DFT results

otherwise H-covered Si(001)-2×1, band of the Si-Si stretch of SiH3 bonded to Si (mixed with the motion of the slab's own bonds; 2 modes per cell) at the reacting site after the step Si2H6(g) → SiH3* + SiH3* (at the two atoms of one dimer (bare Si and bare Si)), 2.4 nm² cell by r2SCAN+rVV10 (remark: the product may have lower forms) => average length of the bonds undergoing the stretching vibration 2.335 Å, longitudinal Cartesian force constant between the bonded atoms 9.1 eV/Å², relative weight of the specified vibration in the band 68 %
amorphous SiO2 with 4.1 OH per nm², band of the Si-O stretch of OH bonded to Si (mixed with the bend of OH bonded to Si; motion of the slab's own bonds; one mode per cell) at the reacting site after the step O-H* + SiCl4 → O-SiCl3* + HCl, 1.5 nm² cell by rev-vdW-DF2 (remark: one small patch, and a learned potential made the glass; the product may have lower forms) => average length of the bonds undergoing the stretching vibration 1.644 Å